First-principles data

RPBE predicts that interstitial N at the metastable form of the Σ5 (310)[001] symmetric tilt grain boundary in θ-CuAl2 (one impurity atom per 0.91 nm²) (remark: not checked against measurements; a lower structure may exist) has a segregation energy from an interstitial site in bulk CuAl2 (negative if bound) (most stable site) of -0.41 eV.